Calculated properties

Q: What does r²SCAN molecular dynamics give for one impact of a neutral 25 eV Ar atom on initially clean buckled-dimer Si(100)-p(2×2) with 13.5 Cl atoms added per nm² (incidence along the surface normal, impact parameter 1.76 Å with respect to Cl at 2.7 Å depth and 1.50 Å with respect to Si at 7.7 Å depth, surface temperature 0 K, depth counted downward from the top host atom) (remark: one trajectory, not a mean)?
A: The distance from the projectile to its nearest atom (at 1.2 fs) is 3.69 Å, the distance from the projectile to its nearest atom (at 7.1 fs) is 3.21 Å, the distance from the projectile to its nearest atom (at 13 fs) is 2.79 Å, the distance from the projectile to its nearest atom (at 19.1 fs) is 2.47 Å, the distance from the projectile to its nearest atom (at 25.3 fs) is 2.25 Å and the distance from the projectile to its nearest atom (at 31.7 fs) is 2.25 Å.

Task: estimate the r²SCAN molecular dynamics result for one impact of a neutral 25 eV Ar atom on β-Si3N4(0001) with 6.0 NH2 and 6.0 NH groups per nm², Cl-substituted at 6.0 NH2 sites per nm² (θ = 0° from the surface normal, impact parameter b = 0.08 Å (H, height 0.7 Å) and 0.49 Å (N, depth 0.1 Å), T_slab = 0 K, depth = 0 at the topmost host atom, negative above) (remark: one trajectory, not a mean).
Answer: distance from the projectile to its nearest atom (at 35.9 fs) 1.85 Å, distance from the projectile to its nearest atom (at 44.3 fs) 2.14 Å, distance from the projectile to its nearest atom (at 87.8 fs) 2.46 Å, distance from the projectile to its nearest atom (at 123.7 fs) 2.32 Å, distance from the projectile to its nearest atom (at 169.5 fs) 2.96 Å and distance from the projectile to its nearest atom (at 199.6 fs) 3.78 Å

Q: What does r²SCAN molecular dynamics give for one impact of a neutral 50 eV Ar atom on α-quartz SiO2(0001) (9.7 geminal silanols per nm²) with 9.7 OH per nm² replaced by F (normal-incidence trajectory, lateral offset 1.19 Å from F (1.3 Å above top) and 1.39 Å from Si (at top), T = 0 K, depths from the top host atom (positive into the slab)) (remark: one trajectory, not a mean)?
A: The distance from the projectile to its nearest atom (at 28.3 fs) is 1.96 Å, the distance from the projectile to its nearest atom (at 34.3 fs) is 1.68 Å, the distance from the projectile to its nearest atom (at 39 fs) is 1.60 Å, the distance from the projectile to its nearest atom (at 81.8 fs) is 2.26 Å, the distance from the projectile to its nearest atom (at 204.6 fs) is 2.51 Å and the distance from the projectile to its nearest atom (at 322.2 fs) is 2.31 Å.

Task: estimate the r²SCAN molecular dynamics result for one impact of a neutral 5 eV Cl atom on fluorinated m-HfO2(-111) slab with F coverage of 18.3 nm⁻² (polar angle 0°, aim 0.1 Å from highest Hf, trajectory clearing F at 1.8 Å above the top by 0.54 Å and Hf at the top by 0.10 Å, T_slab = 0 K, depth origin at the host's highest atom, positive downward) (remark: one trajectory, not a mean).
Answer: distance from the projectile to its nearest atom (at 104.8 fs) 2.50 Å, distance from the projectile to its nearest atom (at 140.8 fs) 2.37 Å, distance from the projectile to its nearest atom (at 249.6 fs) 2.81 Å, distance from the projectile to its nearest atom (at 363.6 fs) 3.10 Å, distance from the projectile to its nearest atom (at 441.6 fs) 2.91 Å and distance from the projectile to its nearest atom (at 567.6 fs) 3.45 Å